Computed values

polar orthorhombic HfO2 in Pca21, no. 29, vacant O site next to a Mg substitutional on Hf, charge -1, spin 1/2, on the O site with 3 Hf at a mean 2.10 Å, about C1 symmetry, nucleus: O with 3 Hf at 2.06 to 2.15 Å and 1 Mg at 2.47 Å, 4.18 Å from the atom with the most spin
functional: DD-PBE0 on HSE06 geometries
remark: the electron may be partly the host's own
isotropic ¹⁷O HFCC: -15.0 MHz
¹⁷O dipolar hyperfine coupling T (A∥ = a_iso + 2T): -1.73 MHz
nuclear quadrupole coupling constant of ¹⁷O: -1.23 MHz
spin density integrated over the atom's Voronoi cell: 0.026 electrons

initially bare Au(111), after adsorbing 10.3 O per nm², reaction H2O(g) → O(surface) + H2(g), 0.87 nm² cell
functional: r²SCAN+rVV10
remark: this method missed its lab check; a rebuilt layer, which a real surface needn't reach
mean energy of reaction for building up this coverage from zero: 2.31 eV

GaN(000-1)-(2×2)-Ga_ad, clean surface, reaction B(C2H5)3(g) → B(C2H5)2* + C2H5* (dissociative adsorption; B(C2H5)2 goes to the N rest atom and C2H5 to the Ga adatom) at an adatom and the nearest rest atom (bare Ga and bare N), lateral cell area of 1.05 nm²
functional: r²SCAN+rVV10
d_B-N (new bond, final state): 1.47 Å
d_C-Ga (new bond, final state): 1.96 Å

OH-terminated amorphous InGaZnO4 (6.9 OH nm⁻²), band of the antisymmetric deformation of CH3 bonded to Al (4 modes per cell) at the reacting site before the step O-H* + O-AlMe2* → (O)2AlMe* + CH4 (earlier: AlMe3 monomer binds at O-H and loses Me as CH4), A_cell = 1.2 nm²
functional: PBEsol
remark: not checked against measurements; one small patch, and a learned potential made the glass
infrared intensity I_⊥ (per cell, field perpendicular to the surface plane): 3.4 km/mol

interstitial C near the interface of nitrided SiO2 on the polar faces of 4H-SiC, 0.6 Å into the amorphous SiO2 from interface 2, the C face, (000-1), of 4H-SiC against nitrided SiO2, bonded to 1 N + 1 O + 1 Si at charge +2, bonded to 1 N + 1 O + 2 Si at charge -2
functional: HSE06
remark: one site in one model; its depth differs with its charge; this method missed its lab check
Fermi contact coupling of 14N at the atom carrying the most spin, charge state +1: 26.0 MHz

AlH2(iPr-amd) adsorbed on Al-terminated NiAl(100), iPr-amd: N,N'-diisopropylacetamidinate
functional: rev-vdW-DF2
remark: some starts fell apart, so it may be short-lived
shortest Al-Al bond length at the adsorbate/surface interface: 2.54 Å
d_min(C–Al), adsorbate C to surface Al: 2.12 Å
d_min(N–Al), adsorbate N to surface Al: 2.02 Å
d_min(H–Al), adsorbate H to surface Al: 1.72 Å
max. C-C bond length (adsorbate): 1.54 Å
longest C–N bond in the adsorbed species: 1.55 Å

amorphous 10:1:1 indium-gallium-zinc oxide, In atom (bonded to 4 O and 1 H; to 5 O without the defect; 2.02 Å from the defect) at an O vacancy holding one H (charge +1; as H on metal; the missing O was bonded to 4 In; nearest metals In at 2.1 Å, In at 2.1 Å, In at 2.5 Å, In at 2.9 Å and Zn at 3.7 Å)
functional: r2SCAN
remark: not checked against measurements; a learned potential made the glass; without the cell's charged background, about 0.2 eV higher per unit of positive charge; with the core hole its sign may differ
initial-state contribution to the In 1s binding energy shift from the average over In atoms in the defect-free film: 0.52 eV
In 1s BE shift (initial state only, same atom, defective minus pristine): 0.52 eV

amorphous Ga-Zn-O with Ga:Zn = 2:1, O atom (neighbours Ga at 1.85 Å (which has 4 O), Ga at 1.92 Å (4 O), Ga at 1.96 Å (5 O); 2.21 Å from the defect) at an O vacancy (charge +2; the missing O was bonded to 3 Ga; nearest metals Ga at 2.0 Å, Ga at 2.2 Å, Ga at 2.4 Å, Zn at 3.1 Å and Ga at 3.1 Å), broadening of 1 eV, energy axis shifted so the ZnO peak matches experiment
functional: r²SCAN with a full core hole
remark: not checked against measurements; a learned potential made the glass
O K-edge XANES peak height (absolute cross section, peak 1 of 3): 1.48 Mb
O K-edge XANES peak height (absolute cross section, 2nd of 3 peaks): 0.67 Mb
σ_abs at the 3rd of 3 O K-edge peaks: 0.41 Mb

perovskite CaTiO3 with 2 Bi substituting for Ca and 1 Ca vacancy per 8 formula units, stress-free Pm cell, most stable ordering found, pseudocubic frame with a ≤ b ≤ c, single-domain state at 0 K, strain held fixed
functional: PBEsol
remark: the same calculation in r2SCAN+rVV10 missed its lab check; the perovskite cell's tilts and polarity may come from its cation order; the cell is polar, so this may be a frozen ferroelectric's response; r2SCAN+rVV10 overestimates undoped CaTiO3's permittivity
large-signal ε_r (E ∥ b, ±1 MV/cm): 154
b-axis induced polarization at E = 1 MV/cm (stiffer bias polarity): 12.45 μC cm⁻²
stored energy density ∫E dP from 0 to 1 MV/cm along b, on the stiffer side of the P–E curve: 5.18 J/cm³
ΔP_b from 0 to 1 MV/cm (E ∥ b, softer sense): 14.69 μC cm⁻²
energy storage density at 1 MV/cm along b, in the softer direction: 5.76 J/cm³

4H-SiC in P63mc, Ga on Si's site next to interstitial F, in its lowest form at each charge
functional: DD-r²SCAN
remark: not checked against measurements
defect relaxation volume for q = 0: 14.1 Å^3
slope of the defect formation energy versus biaxial strain in the (001) plane (tensile positive) for charge state 0: -198 meV/%
rate of change of the formation energy with uniaxial-stress tensile strain along [100], q = 0, lowest value over orientations: -94 meV/%
dE_f/dε for uniaxial stress ∥ [100] (ε > 0 in tension, q = 0, max. over orientations): -72 meV/%

single O atom on free-standing graphene with a 5-7-7-5 (Stone-Wales) defect
functional: RPBE-D3(0) on r²SCAN+rVV10 geometries
remark: r2SCAN+rVV10 missed the one such barrier measured; bonds of the sheet break open; only between two bound sites, not for getting free; partly strain, at r2SCAN+rVV10's lattice constant
barrier height for translocation through the sheet starting from where it lands: 2.46 eV

one scandium atom incorporated on the platinum sublattice of PtSi at 4.0 Å below the silicon-terminated (011) face, lattice parameters b < a < c
functional: rev-vdW-DF2
remark: this method missed its lab check on pure metals
substitutional energy of Sc at the Pt site (μ_Sc and μ_Pt from the pure solids): 0.31 eV